r2SCAN+rVV10 gives SiH4 on amorphous InGaZnO4 with 6.9 OH/nm² (molecular adsorption, coverage 0.86 nm⁻²) (remark: not checked against measurements; one small patch, and a learned potential made the glass; the surface is metastable, as it has a lower form) an Ead (negative values indicate attraction to the surface) of -0.37 eV.